InI2(H2O)4⁺ (aq), distorted octahedral, singlet by B3LYP-D4/C-PCM with no outer waters → bond length from In to I 2.784 Å, shortest bond length from In to water 2.295 Å, longest bond length from In to water 2.304 Å